Computed values

According to GGA-PBEsol, randomly distributed substitutional Zn on Si sites in NiSi [Pnma, #62] (concentration 12% on the silicon sublattice, 6.2 per 100 sites overall) (remark: a cell changed shape, which a film might not allow) has a d_min(Zn–Zn) of 2.57 Å, a minimum Zn–Si nearest-neighbor distance of 2.51 Å, a minimum Zn–Ni nearest-neighbor distance of 2.30 Å, a d_min(Si–Si) of 2.53 Å, a minimum Si–Ni nearest-neighbor distance of 2.19 Å and a d_min(Ni–Ni) of 2.51 Å.